[GGA-PBEsol] (101) surface of α-cristobalite SiO2 with 4.9 Q³ silanols/nm², band of the O-H stretch of hydrogen-bonded OH bonded to Mo and Si (one mode per cell) at the reacting site after the step Mo(CO)6 → Mo(CO)5* + CO, 1.6 nm² supercell (remark: not checked against measurements; the product may have lower forms; rough, from few k-points): infrared intensity per cell, sum of the two in-plane polarizations = 1200 km/mol
[GGA-PBEsol] otherwise clean Si(001)-2×1, band of the Si-H stretch of SiH bonded to Ge and two Si (one mode per cell) at the reacting site before the step H* + H* → H2(g) (at the two atoms of one dimer (Si-H and Ge-H)), 2.4 nm² cell (remark: not checked against measurements): IR band intensity per simulation cell (electric field along the surface normal) = 12 km/mol
[rev-vdW-DF2] β-Si3N4(0001) surface terminated with 6.0 NH2 and 6.0 NH per nm², band of the antisymmetric N-H stretch of hydrogen-bonded NH2 bonded to Hf and Si (one mode per cell) at the reacting site before the step N-HfCl3* + NH3 → N-HfCl2(NH2)* + HCl (earlier: HfCl4 binds at N-H and loses Cl as HCl), 1.5 nm² supercell (remark: not checked against measurements): IR band intensity per simulation cell (electric field along the surface normal) = 24 km/mol